Q: What does rVV10+SOC give for CuAl (P4/mmm) (remark: without LO-TO splitting)?
A: The maximum zone-center phonon frequency (no LO-TO splitting) is 241 cm-1.

Task: estimate the DFT-HSE06 result for niobium zinc carbide (Nb2ZnC) (P6_3/mmc, #194).
Answer: enthalpy of formation -0.5 eV/atom

Task: estimate the DFT-HSE06 result for the Ca-Sn compound Ca2Sn3 (Immm, #71).
Answer: lowest optical phonon frequency at Γ (imaginary shown as negative) 51.87 cm-1

Q: What does PET-MAD-S 1.6 (machine-learned potential) give for TiV2Si2 (P4/mbm)?
A: The elastic tensor component C44 is 124.3 GPa, the Poisson's ratio (Hill) is 0.203, the isotropic aggregate VP is 7.962 km/s, the vt (polycrystal) is 4.860 km/s and the Debye temperature derived from elastic moduli is 668.5 K.